Simulation summary

PET-OMat-S (machine-learned potential) gives Hg4P6N12S [I-43m] a lowest zone-center optical phonon frequency (negative if imaginary) of 61.74 cm⁻¹.

PET-OMat-S (machine-learned potential) gives V7Mo [I4/mmm, no. 139] a lowest zone-center optical phonon frequency (negative if imaginary) of 133.1 cm⁻¹.

rigid-ion Morse (force field) gives Al4SiO8 [C2/m, no. 12] a lowest zone-center optical phonon frequency (negative if imaginary) of -89.85 cm⁻¹.

PBEsol gives Pd2Ge3 [P63/mmc] a lowest zone-center optical phonon frequency (negative if imaginary) of 38.04 cm⁻¹.

r2SCAN+D3(BJ) predicts that C9H8INO2S [P-1, no. 2] (at 1.5 GPa) has a lowest zone-center optical phonon frequency (negative if imaginary) of 44.93 cm⁻¹.

HSE06 gives Y2AuPt3 [P4mm, no. 99] a lowest zone-center optical phonon frequency (negative if imaginary) of 33.88 cm⁻¹.

PET-MAD-S 1.6 (machine-learned potential) predicts that Nb2MoAu2 [I4/mmm, no. 139] has a lowest zone-center optical phonon frequency (negative if imaginary) of 83.78 cm⁻¹.

PET-OMat-S (machine-learned potential) predicts that Mg2Y3Sn [P-3m1, no. 164] has a lowest zone-center optical phonon frequency (negative if imaginary) of 74.91 cm⁻¹.

PBEsol gives Sr4BaO5 [I4/m, no. 87] a lowest zone-center optical phonon frequency (negative if imaginary) of 107.7 cm⁻¹.

PBEsol predicts that Ru2NiAl4 [R-3m] has a lowest zone-center optical phonon frequency (negative if imaginary) of 94.54 cm⁻¹.

SevenNet-0 (machine-learned potential) predicts that HfNi5As [P4/mmm, no. 123] has a lowest zone-center optical phonon frequency (negative if imaginary) of 105.8 cm⁻¹.

SevenNet-0 (machine-learned potential) predicts that Ni5Co2Sn [I4/mmm, no. 139] has a lowest zone-center optical phonon frequency (negative if imaginary) of 101.9 cm⁻¹.

PET-OMat-S (machine-learned potential) gives LiBa2CuAs2 [P-6m2, no. 187] a lowest zone-center optical phonon frequency (negative if imaginary) of 63.97 cm⁻¹.

PBEsol gives Mg3GaN3 [P63/mmc, no. 194] a lowest zone-center optical phonon frequency (negative if imaginary) of 35.64 cm⁻¹.

PET-OMat-S (machine-learned potential) gives Y3As4 [I-43d, no. 220] a lowest zone-center optical phonon frequency (negative if imaginary) of 23.54 cm⁻¹.

MACE-MPA-0 (machine-learned potential) predicts that TiAu8 [I4/mmm, no. 139] has a lowest zone-center optical phonon frequency (negative if imaginary) of 44.44 cm⁻¹.